Simulation summary

According to DFT-PBEsol, the band of the O-H stretch of hydrogen-bonded OH bonded to Hf and Si (one mode per cell) at the reacting site before the step O-H* + O-HfCl3* → (O)2HfCl2* + HCl (earlier: HfCl4 binds at O-H and loses Cl as HCl) on amorphous SiO<sub>2</sub> with a surface OH density of 4.1 nm⁻² (in-plane cell area of 1.5 nm²) (remark: one small patch, and a learned potential made the glass) has a mean bond distance of the stretching bonds of 0.996 Å.
According to r²SCAN+rVV10, the band of the antisymmetric Ge-H stretch of GeH3 bonded to Ge (2 modes per cell) at the reacting site after the step GeH4(g) → GeH3* + H* (at the two atoms of one dimer (bare Si and bare Ge)) on (2×1) Si(001) with H termination everywhere else (in-plane cell area of 2.4 nm²) (remark: the product may have lower forms) has a mean bond distance of the stretching bonds of 1.529 Å and a k<sub>∥</sub> (Cartesian, interatomic, along the bond) of 15.8 eV/Å².
At the r²SCAN+rVV10 level, the band of the N-H stretch of weakly hydrogen-bonded NH bonded to two Si (one mode per cell) at the reacting site before the step N-MoF5* + N2H4 → N-MoF4(NHNH2)* + HF (earlier: MoF6 binds at N-H and loses F as HF; one surface proton had also moved) on β-Si3N4(0001) with 6.0 NH2 and 6.0 NH per nm² (1.5 nm² cell) shows a mean bond distance of the stretching bonds of 1.023 Å, a k<sub>∥</sub> (Cartesian, interatomic, along the bond) of 37.3 eV/Å² and a H-bond contact distance between H and N of 2.21 Å.
According to rev-vdW-DF2, the band of the N-H stretch of weakly hydrogen-bonded NH bonded to three Al (2 modes per cell) at the reacting site before the step N-H* + HfCl4 → N-HfCl3* + HCl on (10-10) face of AlN whose topmost Al atoms each carry one NH<sub>2</sub> and whose topmost N atoms each carry one H (in-plane cell area of 0.9 nm²) has a mean bond distance of the stretching bonds of 1.040 Å.
At the DFT-PBEsol level, the band of the Al-F stretch of F bonded to Al (mixed with the motion of the slab's own bonds; 7 modes per cell) on fluorinated α-Al2O3(0001), with 5.1 terminal F and 5.1 bridging F per nm² (in-plane cell area of 1.4 nm²) shows a mean bond distance of the stretching bonds of 1.636 Å.
At the r²SCAN+rVV10 level, the band of the N-C stretch of CH2 bonded to C and N (mixed with the N-C stretch of CH3 bonded to N; skeletal bend at Hf bonded to Ge and three N; one mode per cell) at the reacting site after the step Ge-H* + Hf(NEtMe)4 → Ge-Hf(NEtMe)3* + HNEtMe on hydrogen-terminated germanium (100)-(2×1) with one hydrogen atom at each end of every dimer (in-plane cell area of 1.3 nm²) (remark: the product may have lower forms) shows a mean bond distance of the stretching bonds of 1.454 Å, a k<sub>∥</sub> (Cartesian, interatomic, along the bond) of 19.2 eV/Å² and a share of the assigned vibration in the band of 25 %.
According to rev-vdW-DF2, the band of the antisymmetric Hf-O stretch of O bonded to three Hf (mixed with the skeletal bend at Hf bonded to Br and six O; one mode per cell) at the reacting site after the step O-H* + HfBr4 → O-HfBr3* + HBr on HfO<sub>2</sub>(-111) (monoclinic, hydroxylated, terminal OH 2.3/nm², bridging OH 2.3/nm²) (in-plane cell area of 1.3 nm²) (remark: the product may have lower forms) has a mean bond distance of the stretching bonds of 2.022 Å.